At the RPBE level, diffusion of the interstitial H along the Σ9 (221)[1-10] symmetric tilt grain boundary in fluorite CoSi2 (remark: not checked against measurements) shows a segregation energy from the same defect in bulk CoSi2 (negative if bound) of -0.63 eV.
At the PBEsol level, diffusion of the pair of substitutional S and a vacancy on Co sites along the coincidence interface of Si-terminated CoSi2(111) with Ta-terminated WC-type TaN(0001) (matched at 7:12 surface cells, rotated by 10.9°, TaN strained by -2.2% and -2.2%) (remark: the same calculation in r2SCAN missed its lab check; an idealized interface; the defect's lowest form includes an antisite, and might come apart) shows a segregation energy from the same defect in bulk CoSi2 (negative if bound) of -1.35 eV.